{"compound": "orthorhombic CuAgHgSiSe2Te2", "space_group": "Aem2", "method": "r²SCAN+D3(BJ)", "remark": "doubtful: it includes the strain energy of another functional's geometry", "energy of mixing from Cu2HgSiSe2Te2 and Ag2HgSiSe2Te2 in the Aem2 structure [meV/atom]": -14.39}